Computed values

| crystal | case | method | remark | result |
|---|---|---|---|---|
| COH adsorbed on Al/Cu-terminated θ-CuAl₂(101) | - | r²SCAN+rVV10//rev-vdW-DF2 | the same calculation in rev-vdW-DF2 missed its lab check | E_form (ref. CH₄(g), H₂O(g), H₂(g)) 2.78 eV |
| CH₂CHCH* on Al/Ir-terminated IrAl(110) precovered with 3.9 Al*/nm² | supercell area of 1.02 nm² | r²SCAN+rVV10//rev-vdW-DF2 | the same calculation in rev-vdW-DF2 missed its lab check on clean surfaces | formation energy (reference species: CH₄(g), H₂(g)) 2.06 eV; shift in adsorption energy vs. the clean surface (positive if weaker) -1.00 eV |
| SiH₃SiH₂ on the CH₂CHCH₂-modified NiSi₂(111) slab (silicon termination, initial CH₂CHCH₂ surface density 5.2 per nm²) | supercell area of 1.15 nm² | RPBE//rev-vdW-DF2 | the same calculation in rev-vdW-DF2 missed its lab check on clean surfaces; the surface itself rearranges; the layer rearranges into a higher form than its reference, and a lower one may exist; the layer has a lower arrangement that the search missed; the search may have missed a lower arrangement of the layer | formation energy (reference species: SiH₄(g), H₂(g)) 1.24 eV; shift in adsorption energy vs. the clean surface (positive if weaker) 1.39 eV |
| amorphous gallium zinc oxide (2:1 Ga:Zn) with one O replaced by F | at an O site with original bond lengths of 1.83 and 1.84 Å (Ga–O) and 2.02 Å (Zn–O), EF at the CBM, relative to ½F₂ and ½O₂ | HSE06 | a learned potential made the glass; not checked against measurements; one site in one model | E^f (q = +1) -0.10 eV; E^f (q = -1) 1.01 eV |
| SiH₃(ads) on (Co,Si)-terminated CoSi(100) with CH₂CHCH₂(ads) already present at 3.4 nm⁻² | supercell area of 1.17 nm² | r²SCAN+rVV10//rev-vdW-DF2 | the same calculation in rev-vdW-DF2 missed its lab check on clean surfaces; the layer rearranges into a higher form than its reference, and a lower one may exist; the slab's lower magnetic state isn't used | formation energy (reference species: SiH₄(g), H₂(g)) -1.09 eV; shift in adsorption energy vs. the clean surface (positive if weaker) 0.36 eV |
| interstitial H near the interfaces of ZrO₂ over SiO₂ on Si(001) | 1.4 Å into the amorphous SiO2 from interface 2, the first interface of SiO2 with ZrO2, bonded to 1 O at charge +1, bonded to 3 Zr at charge -1, Fermi level at the VBM of Si, against H2 molecules | HISS | one site in one model; its depth differs with its charge; not checked against measurements | defect formation energy E_f for q = -1 1.85 eV |
| NH adsorbed on Ru(10-15) precovered with 8.9 NH per nm² | 1.35 nm² cell | r²SCAN+rVV10//rev-vdW-DF2 | the same calculation in rev-vdW-DF2 missed its lab check on clean surfaces; the layer rearranges into a higher form than its reference, and a lower one may exist | formation energy (reference species: NH₃(g), H₂(g)) 0.22 eV; shift in adsorption energy vs. the clean surface (positive if weaker) 0.92 eV |
| interstitial O near the interfaces of Hf₀.₅Zr₀.₅O₂ over SiO₂ on Si(001) | 3.2 Å into the amorphous Hf0.5Zr0.5O2 from interface 3, the second interface of SiO2 with Hf0.5Zr0.5O2, bonded to 1 Hf + 2 Zr at charge -2, Fermi level at the VBM of Si, against O2 molecules | HISS | one site in one model; not converged with the cell's size; not checked against measurements | defect formation energy E_f for q = -2 -2.43 eV |
| nitrogen substituting for oxygen near the interface of amorphous HfO₂ on amorphous In₃GaZn₂O₈ | 0.5 Å into the amorphous In3GaZn2O8 from interface 1, at a site bonded to 1 Ga + 1 Hf + 1 Zn, Fermi level at the VBM of amorphous In3GaZn2O8, against N2 molecules and O2 molecules | HSE06 | one site in one model; includes a wider rearrangement of the stack; not converged with the cell's size; its depth differs with its charge; not checked against measurements | defect formation energy E_f for q = +4 -0.98 eV |
| O-vacancy defect near the SiO₂–4H-SiC(1-100) interface | 2.0 Å into the amorphous SiO2 from interface 1, at a site bonded to 2 Si, Fermi level at the VBM of 4H-SiC, against O2 molecules | HISS | one site in one model; a nearby site is lower; a lower state of another sort isn't counted; not checked against measurements | defect formation energy E_f for q = 0 5.65 eV; defect formation energy E_f for q = -2 14.47 eV |
| CH₂NC on (131)-oriented C54 TiSi₂ with a mixed Si/Ti terminating layer (crystal axes chosen so that a < b < c) | - | optB88-vdW//rev-vdW-DF2 | the same calculation in rev-vdW-DF2 missed its lab check | E_form (ref. CH₄(g), NH₃(g), H₂(g)) 2.57 eV |
| hydrogen interstitial (H_i) in the vicinity of the monolayer WS₂/a-HfO₂ interface | 0.4 Å into the monolayer WS2 from interface 1, bonded to 1 O at charge +1, bonded to 1 Hf at charge -1, Fermi level at the VBM of monolayer WS2, against H2 molecules | HSE06+D3(BJ) | one site in one model; its depth differs with its charge; not checked against measurements | defect formation energy E_f for q = -1 2.39 eV |
| In in place of Si near the interface of amorphous SiO₂ atop amorphous InGaZnO₄ in model 2 | 1.6 Å into the amorphous SiO2 from interface 1, at a site bonded to 4 O, Fermi level at the VBM of amorphous InGaZnO4, against tetragonal In and Si | HSE06 | one site in one model; a hybrid's energy for a metal is a doubtful reference; not checked against measurements | defect formation energy E_f for q = -1 8.04 eV |
| Rh(CO) adsorbed on Si-terminated MnP-type RhSi(011) (axes b < a < c) precovered with 2.5 Cl per nm² | 1.58 nm² cell | RPBE//rev-vdW-DF2 | the same calculation in rev-vdW-DF2 missed its lab check on clean surfaces | energy of formation from Rh(s), CH₄(g), H₂O(g) and H₂(g) 1.52 eV; shift in adsorption energy vs. the clean surface (positive if weaker) 0.01 eV |
| AlH(hfac)(ads) on Cu(111) | hfac: hexafluoroacetylacetonate | rev-vdW-DF2 | this method missed its lab check | formation energy w.r.t. Al(s) + H₂O(g) + CH₄(g) + HF(g) + H₂(g) 7.32 eV |
| Si vacancy near the interface of nitrided SiO2 on Si(110) | 2.7 Å inside the Si as measured from interface 1, site with 4 bonds to Si, EF = 0 (VBM of Si), relative to elemental Si | r2SCAN | one site in one model; a nearby site is lower; a lower state of another sort isn't counted; includes a wider rearrangement of the stack; its rebonding leaves an atom further out short of a bond; not converged with the cell's size; not checked against measurements | defect formation energy E_f for q = +2 3.24 eV; defect formation energy E_f for q = +1 2.99 eV |